r2SCAN ΔSCF on r2SCAN+rVV10 geometries run on Ir(111), with a quarter layer of O in fcc hollows (2×2), surface Ir atom (bonded to O and 9 Ir, and to Zn of the adsorbate; 1.2 Å below the adsorbate-free surface's top heavy atom; one of 3 alike) beside reacted ZnEt2 (split into C2H5Zn (on Ir) and C2H5 (on Ir)), coverage 0.98 per nm² (remark: its lab check passed, but had no case like this; other products may be lower) finished: core-level Ir 4f7/2 binding energy (from the Fermi level, calibrated to one measured line) = 60.64 eV, core-level Ir 4f7/2 binding-energy shift (relative to the substrate's own line) = -0.17 eV, initial-state part of the Ir 4f7/2 shift (relative to the substrate's own line) = -0.23 eV, final-state (screening) part of the Ir 4f7/2 shift (relative to the substrate's own line) = 0.06 eV